{"formula": "Ba2PbBr3I3", "sg": "P-62m, No. 189", "xc": "AM05", "enthalpy of formation [eV per atom]": -1.9}
{"formula": "Y2CuAl3", "sg": "P63/mmc", "xc": "BEEF-vdW", "remark": "doubtful: it includes the strain energy of another functional's geometry", "enthalpy of formation [eV per atom]": -0.5}
{"formula": "LaSc2Rh9", "sg": "C2/m, No. 12", "xc": "rVV10", "remark": "doubtful: it includes the strain energy of another functional's geometry", "enthalpy of formation [eV per atom]": -0.5}
{"formula": "YZnPS", "sg": "R-3m, No. 166", "case": "nanosheet, 1 layer", "xc": "r2SCAN+D3(BJ)", "enthalpy of formation [eV per atom]": -1.4}
{"formula": "Mg5YAg6", "sg": "P2/m, No. 10", "xc": "DFT-PBEsol", "enthalpy of formation [eV per atom]": -0.2}
{"formula": "Ni2PdAu3Zn6", "sg": "I4mm, No. 107", "xc": "DFT (LDA)", "remark": "doubtful: it includes the strain energy of another functional's geometry", "enthalpy of formation [eV per atom]": -0.3}
{"formula": "Zr2Ag3", "sg": "I4/mmm, No. 139", "xc": "DFT (LDA)", "remark": "doubtful: it includes the strain energy of another functional's geometry", "enthalpy of formation [eV per atom]": -0.1}
{"formula": "MoRhCo2", "sg": "P3m1, No. 156", "xc": "DFT (LDA)", "remark": "doubtful: it includes the strain energy of another functional's geometry", "enthalpy of formation [eV per atom]": 0.1}